With r2SCAN, we obtain for a (101̄1) slab of benitoite (BaTiSi₃O₉) (remark: perhaps lowered by a distortion) a surface energy γ of 1.33 J/m^2.